rev-vdW-DF2 predicts that the band of the torsion of OH bonded to Ge (mixed with the Ge-O stretch of OH bonded to Ge; the higher in wavenumber of 2 such; one mode per cell) at the reacting site after the step Ge-O-H* + Hf(NMe2)4 → Ge-O-Hf(NMe2)3* + HNMe2 (earlier: GeCl4 binds at O-H and loses Cl as HCl, then H2O replaces the grafted group's Cl with OH, releasing HCl (three times)) on (101)-oriented alpha-cristobalite SiO$_{2}$ with 4.9 Q3 Si-OH surface sites per nm² (simulation cell of 1.6 nm²) (remark: such values missed their lab check in r2SCAN+rVV10; the product may have lower forms) has a harmonic vibrational frequency of 812 cm-1. rev-vdW-DF2 predicts that the band of the O-H stretch of OH bonded to two Al (the higher in wavenumber of 2 such; one mode per cell) on amorphous Al$_{2}$O$_{3}$ with 7.2 OH/nm² (simulation cell of 1.1 nm²) (remark: such values missed their lab check in r2SCAN+rVV10; one small patch, and a learned potential made the glass) has a harmonic vibrational frequency of 3741 cm-1. r2SCAN+rVV10 predicts that the band of the Hf-O stretch of O bonded to Hf and two Zn (mixed with the symmetric Zn-O stretch of O bonded to Hf and two Zn; one mode per cell) at the reacting site after the step O-H* + O-HfCl3* → (O)2HfCl2* + HCl (earlier: HfCl4 binds at O-H and loses Cl as HCl) on amorphous InGaZnO$_{4}$ with 6.9 OH/nm² (simulation cell of 1.2 nm²) (remark: such values missed their lab check in r2SCAN+rVV10; one small patch, and a learned potential made the glass; the product may have lower forms) has a harmonic vibrational frequency of 706 cm-1 and a harmonic frequency with H replaced by D of 709 cm-1. HSE06 at r2SCAN's lattice predicts that a defect pair of silicon incorporated on the hafnium sublattice and tantalum incorporated on the hafnium sublattice in monoclinic HfO$_{2}$ (charge 0, C1 symmetry, local vibrational mode: the highest of 2, mainly a stretch of O-Si) (remark: its lab check passed, but had no case like this) has a harmonic frequency of 877 cm-1. r2SCAN+rVV10 gives the band of the umbrella of CH3 bonded to Mo and Si (mixed with the antisymmetric deformation of CH3 bonded to Mo and Si; 3 modes per cell) at the reacting site before the step Cl* + SiMe3* → SiMe3Cl (earlier: SiMe3Cl dissociates at its bond to Cl) on adsorbate-free Mo(110) (simulation cell of 1.1 nm²) (remark: such values missed their lab check in r2SCAN+rVV10) a harmonic freq. (intensity-weighted avg.) of 1335 cm-1 and a harmonic frequency with H replaced by D of 987 cm-1. r2SCAN+rVV10 predicts that the band of the scissor of NH2 bonded to Si (mixed with the scissor of NH2 bonded to Hf; one mode per cell) at the reacting site before the step N-Hf(NH2)(NMe2)2* + NH3 → N-Hf(NH2)2(NMe2)* + HNMe2 (earlier: Hf(NMe2)4 binds at N-H and loses NMe2 as HNMe2, then NH3 replaces the grafted group's NMe2 with NH2, releasing HNMe2) on β-Si$_{3}$N$_{4}$(0001) with NH$_{2}$ and NH coverages of 6.0 and 6.0 nm⁻² (simulation cell of 1.5 nm²) (remark: such values missed their lab check in r2SCAN+rVV10) has a harmonic vibrational frequency of 1545 cm-1 and a harmonic frequency with H replaced by D of 1147 cm-1. r2SCAN+rVV10 predicts that the band of the Mo-O stretch of O bonded to Mo and Ti (the higher in wavenumber of 2 such; one mode per cell) at the reacting site after the step MoO2Cl2 → MoO2Cl* + Cl* on bare TiN(100) (simulation cell of 1.2 nm²) (remark: such values missed their lab check in r2SCAN+rVV10; the product may have lower forms) has a harmonic vibrational frequency of 809 cm-1. rev-vdW-DF2 predicts that the band of the O-H stretch of OH bonded to Si (3 modes per cell) at the reacting site after the step O-H* + HfCl4 → O-HfCl3* + HCl on OH-terminated Si(111) (one OH per surface Si atom) (simulation cell of 1.2 nm²) (remark: an idealized termination; the product may have lower forms) has a harmonic freq. (intensity-weighted avg.) of 3638 cm-1.